Simulation summary

Formula & Space group & Case & Functional & Remark & Result \\
\hline
amorphous InGaZnO4 (cooled at 270 K/ps) & - & O atom (bonded to 2 In and 1 Zn at 1.93 to 2.07 Å), defect-free, quenched sample 8 & LAK on r2SCAN geometries & such values missed their lab check; a learned potential made the glass & oxygen-17 quadrupolar coupling C_Q 3.97 MHz \\
dissociation of adsorbed SiH$_{4}$ into adsorbed SiH$_{3}$ and H on Si-precovered Mo(110) (10.7 Si atoms per nm²) & - & 1.12 nm² of surface per periodic cell & RPBE//rev-vdW-DF2 & it binds differently on the clean surface; the clean surface's value is doubtful & change in apparent activation energy relative to the clean surface, both measured from the gas phase 2.27 eV \\
alpha-Al$_{2}$O$_{3}$ & No. 167 & Al vacancy defect (v$_\text{Al}$), q = +1, S = 1, approximate C1 symmetry & r2SCAN on HSE06 geometries & the state is in doubt & integrated spin density summed over all Al sites -0.03 electrons; integrated spin density summed over all O sites 2.03 electrons \\
surface reaction Ti(CH$_{3}$)$_{2}$(ads) + H(ads) → Ti(CH$_{3}$)(ads) + CH$_{4}$(ads) on Si-terminated TiSi(210) (lattice parameters b < c < a) & - & - & harmonic transition-state theory on rev-vdW-DF2 & this method missed its lab check on barriers; the saddle is only one stage's, and another may be higher; DFT didn't follow the whole path & base-10 logarithm of the per-site reverse rate constant in s⁻¹ at 300 °C and unit coverages 10.0 \\